Formula  Space group  Case  Theory  Result  experiment
YAlS3 (yttrium aluminum sulfide)  Pnma  evaluated at temperature T = 300 K  r2SCAN  cutoff frequency for 50% of the phonon heat transport 58 cm^-1; cutoff frequency for 90% of the phonon heat transport 255 cm^-1  -
niobium metal (Nb)  Cccm  -  r2SCAN  unscreened plasma energy ħω_pl 5.3 eV; rms Fermi velocity √⟨v_F²⟩ 0.46 ×10⁶ m/s; N_↑(E_F) + N_↓(E_F) 0.97 per eV per atom; λ_e-ph 0.90; electron-phonon coupling parameter for transport 0.89; energy below which phonons contribute 50% of the transport coupling constant λ_tr 14 meV  Nb (Im-3m): plasma energy 7.91 eV (from infrared Drude fit, optical), electron–phonon coupling constant 0.97 (by McMillan's formula, from Tc with mu* = 0.13)